DFT results

Compound	Symmetry	System	Functional	Density of states within about 0.4 eV of the Fermi level [states/eV per atom]
Ni6TlAlN2	P4/mmm	-	PW91	0.551
B5N3As2	R3m	neutral missing N atom (v_N) (site 3 of 3), calculated in a cell of 40 atoms	PBEsol	0.059